Simulation summary

* ScRuGe [Pnma]: r2SCAN 3d-projected electron count per Sc site in the occupied bands 1.8, barycentre of the filled part of the Sc 3d band referenced to the Fermi energy -1.89 eV, 4d-projected electron count per Ru site in the occupied bands 7.5, barycentre of the filled part of the Ru 4d band referenced to the Fermi energy -2.17 eV, 4s-projected electron count per Ge site in the occupied bands 1.3, barycentre of the filled part of the Ge 4s band referenced to the Fermi energy -9.20 eV
* V2AuC [R-3m]: r2SCAN 3d-projected electron count per V site in the occupied bands 3.9, barycentre of the filled part of the V 3d band referenced to the Fermi energy -2.56 eV, 5d-projected electron count per Au site in the occupied bands 9.6, barycentre of the filled part of the Au 5d band referenced to the Fermi energy -4.85 eV, 2p-projected electron count per C site in the occupied bands 3.3, barycentre of the filled part of the C 2p band referenced to the Fermi energy -4.63 eV
* PaNiBN [P4/nmm]: r2SCAN 2p-projected electron count per B site in the occupied bands 2.2, barycentre of the filled part of the B 2p band referenced to the Fermi energy -4.34 eV, 2p-projected electron count per N site in the occupied bands 3.7, barycentre of the filled part of the N 2p band referenced to the Fermi energy -5.35 eV
* Ho5Tl3 [P63/mcm]: r2SCAN 5d-projected electron count per Ho site in the occupied bands 1.9, barycentre of the filled part of the Ho 5d band referenced to the Fermi energy -1.36 eV, 6s-projected electron count per Tl site in the occupied bands 1.3, barycentre of the filled part of the Tl 6s band referenced to the Fermi energy -6.75 eV, 6p-projected electron count per Tl site in the occupied bands 2.5, barycentre of the filled part of the Tl 6p band referenced to the Fermi energy -1.40 eV
* MgSc5S6 [C2/m]: r2SCAN 3d-projected electron count per Sc site in the occupied bands 2.0, 3p-projected electron count per S site in the occupied bands 4.9, barycentre of the filled part of the S 3p band referenced to the Fermi energy -5.62 eV
* Rb6At2Cl3 [C2/m]: r²SCAN+rVV10 4p-projected electron count per Rb site in the occupied bands 6.0, barycentre of the filled part of the Rb 4p band referenced to the Fermi energy -13.27 eV, 6p-projected electron count per At site in the occupied bands 5.7, barycentre of the filled part of the At 6p band referenced to the Fermi energy -3.97 eV, 3p-projected electron count per Cl site in the occupied bands 5.8, barycentre of the filled part of the Cl 3p band referenced to the Fermi energy -5.26 eV
* K2LiTa6O12(PO4)3 [P1]: r2SCAN 2p-projected electron count per O site in the occupied bands 5.0, O 2p-band center vs. VBM (occupied states) -2.56 eV
* ScMn6Sn2Ge4 [P6/mmm]: r2SCAN 3d-projected electron count per Sc site in the occupied bands 2.0, barycentre of the filled part of the Sc 3d band referenced to the Fermi energy -2.08 eV, 3d-projected electron count per Mn site in the occupied bands 5.9, barycentre of the filled part of the Mn 3d band referenced to the Fermi energy -2.11 eV, 5s-projected electron count per Sn site in the occupied bands 1.4, barycentre of the filled part of the Sn 5s band referenced to the Fermi energy -7.84 eV
* LaRhCu4 [Cmmm]: r2SCAN 5d-projected electron count per La site in the occupied bands 2.3, barycentre of the filled part of the La 5d band referenced to the Fermi energy -3.01 eV, 4f-projected electron count per La site in the occupied bands 0.2, barycentre of the filled part of the La 4f band referenced to the Fermi energy -2.21 eV, 4d-projected electron count per Rh site in the occupied bands 8.5, barycentre of the filled part of the Rh 4d band referenced to the Fermi energy -2.21 eV
* Sn5Po6 [C2/m]: r²SCAN+rVV10 5s-projected electron count per Sn site in the occupied bands 1.8, barycentre of the filled part of the Sn 5s band referenced to the Fermi energy -6.56 eV, 5p-projected electron count per Sn site in the occupied bands 2.1, barycentre of the filled part of the Sn 5p band referenced to the Fermi energy -3.30 eV, 6p-projected electron count per Po site in the occupied bands 4.1, barycentre of the filled part of the Po 6p band referenced to the Fermi energy -2.54 eV
* ScPtGaGe [Amm2]: r2SCAN 3d-projected electron count per Sc site in the occupied bands 1.9, barycentre of the filled part of the Sc 3d band referenced to the Fermi energy -2.66 eV, 5d-projected electron count per Pt site in the occupied bands 8.9, barycentre of the filled part of the Pt 5d band referenced to the Fermi energy -4.55 eV, 4s-projected electron count per Ga site in the occupied bands 1.1, barycentre of the filled part of the Ga 4s band referenced to the Fermi energy -7.71 eV
* TaBr2Cl2 [Immm]: r²SCAN+rVV10 5d-projected electron count per Ta site in the occupied bands 3.6, 4p-projected electron count per Br site in the occupied bands 5.2, Br 4p-band center vs. VBM (occupied states) -3.15 eV, 3p-projected electron count per Cl site in the occupied bands 5.3, Cl 3p-band center vs. VBM (occupied states) -3.04 eV
* V2CrSi [Ama2]: r2SCAN 3d-projected electron count per V site in the occupied bands 4.0, barycentre of the filled part of the V 3d band referenced to the Fermi energy -1.66 eV, 3d-projected electron count per Cr site in the occupied bands 5.3, barycentre of the filled part of the Cr 3d band referenced to the Fermi energy -1.67 eV, 3p-projected electron count per Si site in the occupied bands 3.1, barycentre of the filled part of the Si 3p band referenced to the Fermi energy -3.65 eV
* K3GdI6 [C2]: r²SCAN+rVV10 3p-projected electron count per K site in the occupied bands 6.0, K 3p-band center vs. VBM (occupied states) -12.46 eV, 5d-projected electron count per Gd site in the occupied bands 1.8, 4f-projected electron count per Gd site in the occupied bands 7.1, Gd 4f-band center vs. VBM (occupied states) -4.33 eV, 5p-projected electron count per I site in the occupied bands 5.5
* Y3Zn8Ga3 [Immm]: r2SCAN 4d-projected electron count per Y site in the occupied bands 2.6, barycentre of the filled part of the Y 4d band referenced to the Fermi energy -2.14 eV, 3d-projected electron count per Zn site in the occupied bands 9.9, barycentre of the filled part of the Zn 3d band referenced to the Fermi energy -7.53 eV, 4s-projected electron count per Ga site in the occupied bands 1.3, barycentre of the filled part of the Ga 4s band referenced to the Fermi energy -6.48 eV
* Zn2SbBr [I-42d]: r²SCAN+rVV10 3d-projected electron count per Zn site in the occupied bands 10, Zn 3d-band center vs. VBM (occupied states) -6.67 eV, 5s-projected electron count per Sb site in the occupied bands 1.8, Sb 5s-band center vs. VBM (occupied states) -8.61 eV, 5p-projected electron count per Sb site in the occupied bands 4.5, Sb 5p-band center vs. VBM (occupied states) -1.49 eV
* PtTiF6 [C2/m]: r²SCAN+rVV10 5d-projected electron count per Pt site in the occupied bands 8.2, Pt 5d-band center vs. VBM (occupied states) -1.10 eV, 3d-projected electron count per Ti site in the occupied bands 1.8, Ti 3d-band center vs. VBM (occupied states) -5.41 eV, 2p-projected electron count per F site in the occupied bands 5.5, F 2p-band center vs. VBM (occupied states) -4.83 eV
* LaCu2Al2 [I4/mmm]: r2SCAN 3p-projected electron count per Al site in the occupied bands 2.4, barycentre of the filled part of the Al 3p band referenced to the Fermi energy -2.84 eV
* K2Bi2O5 [P1]: r2SCAN 3p-projected electron count per K site in the occupied bands 6.0, K 3p-band center vs. VBM (occupied states) -11.79 eV, 6s-projected electron count per Bi site in the occupied bands 1.3, Bi 6s-band center vs. VBM (occupied states) -8.41 eV, 6p-projected electron count per Bi site in the occupied bands 1.3, Bi 6p-band center vs. VBM (occupied states) -3.06 eV
* Nb2Co12P7 [P-6]: r2SCAN 4d-projected electron count per Nb site in the occupied bands 4.4, barycentre of the filled part of the Nb 4d band referenced to the Fermi energy -3.09 eV, 3d-projected electron count per Co site in the occupied bands 7.9, barycentre of the filled part of the Co 3d band referenced to the Fermi energy -2.40 eV, 3p-projected electron count per P site in the occupied bands 3.7, barycentre of the filled part of the P 3p band referenced to the Fermi energy -5.84 eV
* Eu2Sn3O8 [C2/m]: r2SCAN 5d-projected electron count per Eu site in the occupied bands 0.8, barycentre of the filled part of the Eu 5d band referenced to the Fermi energy -5.85 eV, 4f-projected electron count per Eu site in the occupied bands 6.8, barycentre of the filled part of the Eu 4f band referenced to the Fermi energy -0.25 eV, 5s-projected electron count per Sn site in the occupied bands 0.7, barycentre of the filled part of the Sn 5s band referenced to the Fermi energy -9.57 eV
* rubidium tetracyanoplatinate (Rb2Pt(CN)4) [Imma]: r2SCAN 4p-projected electron count per Rb site in the occupied bands 6.0, Rb 4p-band center vs. VBM (occupied states) -9.36 eV, 5d-projected electron count per Pt site in the occupied bands 8.6, Pt 5d-band center vs. VBM (occupied states) -2.64 eV, 2p-projected electron count per C site in the occupied bands 2.6, C 2p-band center vs. VBM (occupied states) -3.65 eV
* Cu4Au3Ge [P4/mmm]: r2SCAN 4p-projected electron count per Ge site in the occupied bands 3.0, barycentre of the filled part of the Ge 4p band referenced to the Fermi energy -4.45 eV
* Rb2NbNiS4 [Fddd]: r²SCAN+rVV10 4p-projected electron count per Rb site in the occupied bands 6.0, Rb 4p-band center vs. VBM (occupied states) -11.12 eV, 3d-projected electron count per Ni site in the occupied bands 8.6, Ni 3d-band center vs. VBM (occupied states) -1.84 eV, 4d-projected electron count per Nb site in the occupied bands 4.1, 3p-projected electron count per S site in the occupied bands 4.7
* Pd2AsO6 [P42/mnm]: r2SCAN 4d-projected electron count per Pd site in the occupied bands 8.0, barycentre of the filled part of the Pd 4d band referenced to the Fermi energy -4.30 eV, 4s-projected electron count per As site in the occupied bands 0.8, barycentre of the filled part of the As 4s band referenced to the Fermi energy -10.74 eV, 4p-projected electron count per As site in the occupied bands 1.2, barycentre of the filled part of the As 4p band referenced to the Fermi energy -7.10 eV
* LaTaCo [P4/nmm]: r2SCAN 3d-projected electron count per Co site in the occupied bands 7.8, barycentre of the filled part of the Co 3d band referenced to the Fermi energy -2.04 eV
* BaSr2Al9 [R-3m]: r2SCAN 5p-projected electron count per Ba site in the occupied bands 5.9, barycentre of the filled part of the Ba 5p band referenced to the Fermi energy -13.54 eV, 3p-projected electron count per Al site in the occupied bands 2.4, barycentre of the filled part of the Al 3p band referenced to the Fermi energy -3.03 eV
* calcium stannate (CaSnO3) [Cmcm]: r2SCAN 5s-projected electron count per Sn site in the occupied bands 0.7, Sn 5s-band center vs. VBM (occupied states) -5.93 eV, 5p-projected electron count per Sn site in the occupied bands 0.9, Sn 5p-band center vs. VBM (occupied states) -3.30 eV, 2p-projected electron count per O site in the occupied bands 5.1, O 2p-band center vs. VBM (occupied states) -1.68 eV
* FePTe [P21/c]: r2SCAN 3d-projected electron count per Fe site in the occupied bands 7.1, Fe 3d-band center vs. VBM (occupied states) -1.44 eV, 3p-projected electron count per P site in the occupied bands 3.5, P 3p-band center vs. VBM (occupied states) -3.57 eV, 5s-projected electron count per Te site in the occupied bands 1.8, Te 5s-band center vs. VBM (occupied states) -11.63 eV
* Ta5Ru6Sn [P2/m]: r2SCAN 5d-projected electron count per Ta site in the occupied bands 3.8, barycentre of the filled part of the Ta 5d band referenced to the Fermi energy -3.23 eV, 4d-projected electron count per Ru site in the occupied bands 7.4, barycentre of the filled part of the Ru 4d band referenced to the Fermi energy -3.11 eV, 5s-projected electron count per Sn site in the occupied bands 1.2, barycentre of the filled part of the Sn 5s band referenced to the Fermi energy -9.20 eV
* ZrAl2 [P63/mmc]: r2SCAN 4d-projected electron count per Zr site in the occupied bands 3.2, barycentre of the filled part of the Zr 4d band referenced to the Fermi energy -1.72 eV, 3p-projected electron count per Al site in the occupied bands 2.3, barycentre of the filled part of the Al 3p band referenced to the Fermi energy -3.72 eV
* Rb4CeDy3S8 [R-3m]: r²SCAN+rVV10 4p-projected electron count per Rb site in the occupied bands 6.0, Rb 4p-band center vs. VBM (occupied states) -12.05 eV, 5d-projected electron count per Ce site in the occupied bands 1.8, 4f-projected electron count per Ce site in the occupied bands 1.2, Ce 4f-band center vs. VBM (occupied states) -0.32 eV, 5d-projected electron count per Dy site in the occupied bands 1.8